First-principles data

Calculations on the etch step (*O)3SiF + HF(g) + HF(g) → (*O)2SiF2 + *OH + HF(g) (HF breaking the Si-O back bond, with a second HF as the proton's relay) on amorphous SiO2 surface with 4.1 OH nm⁻² (initial bond lengths at one Si site: Si–F 1.56 Å, Si–O 1.61, 1.62, 1.63 Å, cell area 1.45 nm²) with r²SCAN+rVV10 (remark: one patch of a glass that a learned potential made; one site of one small amorphous model; the surface is metastable, as it has a lower form) yield a Si-F separation at the saddle point (bond formed in the reaction) of 1.87 Å, a F-H separation at the saddle point (bond formed in the reaction) of 1.17 Å, an O-H separation at the saddle point (bond formed in the reaction) of 1.22 Å, a F-H distance at the transition state, a bond that the reaction breaks, shorter of two of 1.12 Å, a F–H distance at the saddle point, longer of two bonds broken by the reaction of 1.14 Å and a Si-O separation at the saddle point (bond broken in the reaction) of 1.76 Å. With r²SCAN+rVV10, we obtain for the etch step (*Si)SiHCl2 + HF(g) → *SiH + SiHCl2F(g) (HF breaking the last Si-Si back bond) on Si(111) with a single hydrogen atom chemisorbed on each first-layer silicon atom (1.15 nm² supercell) a Si-F distance at the transition state (a bond that the reaction forms) of 1.93 Å, a Si-H distance at the transition state (a bond that the reaction forms) of 1.82 Å, a scissile F–H bond length in the transition structure of 1.18 Å, a TS bond distance of the Si–Si bond cleaved in the reaction of 2.57 Å and a lower bound on the imaginary frequency of the transition state of 985 cm-1. Calculations on the etch step (*N)SiF3 + COF2(g) → *N(COF) + SiF4(g) (COF2 breaking the last Si-N back bond; once the site has reacted with 2 HF) on amorphous Si3N4 surface with 4.3 F/nm² and 4.3 NH/nm² (at the Si atom initially coordinated to three F at 1.57, 1.58 and 1.58 Å and one N at 1.67 Å, breaking the 1.67 Å bond, 1.16 nm² supercell) with r²SCAN+rVV10 (remark: one patch of a glass that a learned potential made; one site of one small amorphous model; the surface is metastable, as it has a lower form) yield a Si-F distance at the transition state (a bond that the reaction forms) of 1.98 Å, a N-C distance at the transition state (a bond that the reaction forms) of 1.84 Å, a scissile F–C bond length in the transition structure of 1.49 Å, a scissile Si–N bond length in the transition structure of 1.81 Å and a lower bound on the imaginary frequency of the transition state of 284 cm-1. Calculations on the etch step (*Ge)(*GeH)(*Si)SiF + HF(g) → (*Ge)(*GeH)SiF2 + *SiH (HF breaking the Si-Si back bond) on Si0.5Ge0.5(100)(2×1) with two H per dimer (one on each atom) (scission of the 2.36 Å bond at the Si center initially coordinated by one F (1.61 Å), one Si (2.36 Å) and two Ge (2.40, 2.46 Å), 1.22 nm² cell) with r²SCAN+rVV10 (remark: one random arrangement of the alloy) yield a Si-F distance at the transition state (a bond that the reaction forms) of 1.96 Å, a Si-H distance at the transition state (a bond that the reaction forms) of 1.73 Å, a scissile F–H bond length in the transition structure of 1.24 Å, a TS bond distance of the Si–Si bond cleaved in the reaction of 2.68 Å and a lower bound on the imaginary frequency of the transition state of 914 cm-1. Calculations on the etch step (*NH)2(*O)SiF + HF(g) + H2O(g) → (*NH)2SiF2 + *OH + H2O(g) (HF breaking the Si-O back bond, with H2O as the proton's relay) on non-crystalline Si2N2O with functional groups at areal densities of 1.7 nm⁻² (NH2), 3.4 nm⁻² (OH) and 3.4 nm⁻² (NH) (cleaving the 1.64 Å bond of the Si initially bound to F, O, N and N at 1.59, 1.64, 1.69 and 1.71 Å, respectively, 1.18 nm² slab cell) with r²SCAN+rVV10 (remark: one patch of a glass that a learned potential made; one site of one small amorphous model; the surface is metastable, as it has a lower form) yield a Si-F distance at the transition state (a bond that the reaction forms) of 1.72 Å, a O-H distance at the transition state (a bond that the reaction forms, shorter of two) of 1.07 Å, a O-H distance at the transition state (a bond that the reaction forms, longer of two) of 1.92 Å, a scissile F–H bond length in the transition structure of 1.30 Å, a scissile O–H bond length in the transition structure of 1.01 Å and a scissile Si–O bond length in the transition structure of 1.89 Å.